DFT results

VS₂, isolated sheet, in the unit cell of SnS₂ / PBE / lowest optical phonon at the zone centre (negative if imaginary) -206.1 cm⁻¹
wurtzite CdSe, uniaxially strained by +2% along [0001], zero transverse strain / bond-order (force field) / lowest optical phonon at the zone centre (negative if imaginary) 56.70 cm⁻¹
ordered Ge₀.₁₂₅Si₀.₈₇₅ (space group P4̄3m, cubic), uniaxially strained by +2% along [111], zero transverse strain / MACE-MPA-0 (machine-learned potential) / lowest optical phonon at the zone centre (negative if imaginary) 131.9 cm⁻¹
Ga₂CS (space group R3m, rhombohedral), uniaxial [0001] strain of +1% / PET-OMat-S (machine-learned potential) / lowest optical phonon at the zone centre (negative if imaginary) 95.99 cm⁻¹